Simulation summary

binary-encounter-Bethe (BEB) theory on Hartree-Fock orbitals with an ωB97M-V threshold gives gaseous ZnCl(acac) (name: (acetylacetonato)chlorozinc) (remark: not checked against measurements) a total electron-impact ionization cross section at the peak of 18.4 Å² and an electron ionization (EI) cross-section peak energy of 84 eV.